Simulation summary

V5Mo4Ru (space group P4/mmm)
functional: r2SCAN
reflectivity for light of wavelength 450 nm: 58 %
reflectivity for light of wavelength 550 nm: 60 %
reflectivity for light of wavelength 633 nm: 61 %
reflectivity for light of wavelength 650 nm: 61 %

Ti2AlSn3 (space group Amm2)
functional: r2SCAN
ΔE_f: -0.23 eV/atom

Na5AuSe12 (space group P21)
functional: r2SCAN+rVV10
effective mass of electrons: 2.30 m_0

AcPdSbH (space group P3m1)
functional: r2SCAN
H quadrupolar coupling magnitude: 0.024 MHz
highest nuclear quadrupole resonance frequency of hydrogen: 0.018 MHz

La2IrAu (space group P21/m)
functional: r2SCAN
average interband contribution to Im(ε) in the 800–2500 nm range: 20

SrGa3Al9O19 (space group P63/mmc)
functional: r2SCAN
ab-plane hole mass: 2.1 m_0

Nb3GaCN (space group P-3m1)
functional: r2SCAN
average Bader charge of Nb: 1.43 e
average Bader charge of Ga: -0.65 e
average Bader charge of C: -1.83 e
average Bader charge of N: -1.80 e

Sr2AgSi (space group P21/m)
functional: r2SCAN
ε″ (interband, 0.5 eV): 6.8
ε″ (interband, 0.75 eV): 9.0
ε″ (interband, 1 eV): 17
ε″ (interband, 1.25 eV): 16
ε″ (interband, 1.5 eV): 20
ε″ (interband, 2 eV): 12

K2NaVBr6 (space group Fm-3m)
functional: HSE06
theoretical band gap: 2.61 eV

LaMgPtAl (space group Cmc21)
functional: r2SCAN
nearest-neighbour bond length d(Pt–Al): 2.65 Å
nearest-neighbour bond length d(Mg–Pt): 2.67 Å
nearest-neighbour bond length d(La–Pt): 2.90 Å

ScAu4Al3 (space group R-3m)
functional: r2SCAN
ε″ (interband, 0.5 eV): 72
ε″ (interband, 0.75 eV): 61
ε″ (interband, 1 eV): 45
ε″ (interband, 1.25 eV): 33
ε″ (interband, 1.5 eV): 26
ε″ (interband, 2 eV): 19

2H-AgFeO2 (space group P63/mmc)
functional: r2SCAN+U
compression modulus: 149 GPa

Zr2N2Te (space group P63/mmc)
functional: HSE06
bandgap calculated with spin–orbit coupling (SOC): 0.00 eV

SrCuGe (space group P-6m2)
functional: r2SCAN
nearest-neighbour bond length d(Cu–Ge): 2.41 Å
nearest-neighbour bond length d(Sr–Cu): 3.34 Å

CsCe2S6 (space group Amm2)
functional: HSE06
highest Ce on-site moment magnitude within atom-centered spheres: 0.95 μ_B

La4GeAs2 (space group I-42d)
functional: r2SCAN+rVV10
electron occupation of the 5d subshell per lanthanum atom: 2.1
electron occupation of the 4f subshell per lanthanum atom: 0.2
lanthanum 4f band centre (filled states only, Fermi level at zero): -1.76 eV
electron occupation of the 4s subshell per germanium atom: 1.3
germanium 4s band centre (filled states only, Fermi level at zero): -7.88 eV
electron occupation of the 4p subshell per germanium atom: 2.9

BaMn2(PO4)2 (space group C2)
functional: r2SCAN+U
ΔE_f: -2.70 eV/atom

Ni3Pt4Si (space group I4/mmm)
functional: r2SCAN
volume: 13.2 Å^3/atom

C12H24CoN18O10 (space group P-1)
functional: r2SCAN+rVV10
ΔE_f: -0.43 eV/atom

Ba2AsP (space group Cm)
functional: r2SCAN+rVV10
ΔE(VB1–VB2): 1.01 eV

Al2S3 (space group Cc)
functional: r2SCAN
average Bader charge of Al: 2.34 e
average Bader charge of S: -1.56 e

V3Co3Pt2 (space group Pmmm)
functional: r2SCAN
unscreened intraband plasma energy: 4.01 eV
lowest bare plasma energy over all polarisations: 3.59 eV
lowest plasmon energy ħω_pl: 12.01 eV
α_s (opaque sample): 37 %
daylight transmittance of a 10 nm film: 12 %
hyperbolic bandwidth: 0.00 eV

Sr2Ir4Sn3Bi (space group P-4m2)
functional: r2SCAN
average QTAIM atomic volume of Sr: 18.7 Å3
average QTAIM atomic volume of Ir: 26.5 Å3
average QTAIM atomic volume of Sn: 20.3 Å3
average QTAIM atomic volume of Bi: 23.2 Å3

BaSrPd2Tl4 (space group Amm2)
functional: r2SCAN
ΔE_f: -0.50 eV/atom